indium gallium antimonide (InGa₆Sb₇) in No. 1, neutral Ga vacancy (V_Ga) (site 1 of 6), vs. pure elements, 28 atoms/cell by r2SCAN meta-GGA -> ΔE_f 2.4 eV
intermetallic Pd₂Ag₅(001) surface in No. 15, 7.3 Å thick film by HSE06 hybrid DFT (remark: doubtful) -> density of states within about 0.2 eV of the Fermi energy 0.217 states/eV per atom
intermetallic TaRuRhGa in No. 119 by PET-OMAD-S (machine-learned potential) -> mean atomic volume 14 A^3/atom
intermetallic W₂Mo₁₃(001) surface in No. 2, 12.8 Å thick film by r2SCAN meta-GGA (remark: doubtful: a label or description may not fit the structure that was computed) -> work function φ 3.8 eV
rubidium potassium sulfide (RbKS) in No. 62, (110) surface, 10.6 Å thick film by r2SCAN meta-GGA -> EA 1.0 eV
osmium boride (Os₂B₃) in No. 194 by r2SCAN meta-GGA -> calculated VBM–CBM gap 0.0 eV
MnFe2Ni3 in Amm2, (010) surface, 5.2 Å film by HISS (remark: doubtful: it includes the strain energy of another functional's geometry) -> surface energy γ 1.2 J/m2
ruthenium bismuth oxide (Ru₂BiO₆) in No. 162, neutral Bi self-interstitial (Biᵢ), vs. pure elements, 27 atoms/cell by DFT (PBEsol) -> ΔE_f 1.6 eV
Cd1 Mg3 S3 Se2 Zn1 in No. 8 by PET-OMAD-S (machine-learned potential) -> compression modulus 56 GPa
intermetallic NiAlSn in No. 216, neutral Ni vacancy (V_Ni), 24 atoms/cell by DFT (PBEsol) -> density of states within about 0.4 eV of the Fermi energy 0.348 states/eV per atom
CaPdSeO6 in P312 by PBEsol+DMFT -> largest local d moment surviving at long times in the paramagnet 0.011 μB, maximum instantaneous local moment of a d shell 1.103 μB
BaAgBiSe3 in P21/m, (010) surface, 4.3 Å film by WC -> EA 2.9 eV
intermetallic Zr₂TiAl₃ in No. 194, neutral Al on the Zr site (Al_Zr), vs. pure elements, 36 atoms/cell by BEEF-vdW (remark: doubtful: it includes the strain energy of another functional's geometry) -> ΔE_f 0.9 eV
Y6TaNbO14 in C2 by DFT (PBEsol) -> mean clamped-ion dielectric constant 4.704, long-wavelength index of refraction (isotropic average) 2.169
Ba2CaReO6 in I4/m, (100) surface, 8.8 Å film by r2SCAN meta-GGA -> work function φ 2.8 eV
potassium lithium bromide (K₂Li₃Br₅) in No. 12, (010) surface, 8.4 Å thick film by DFT (PBEsol) -> surface energy γ 0.2 J/m2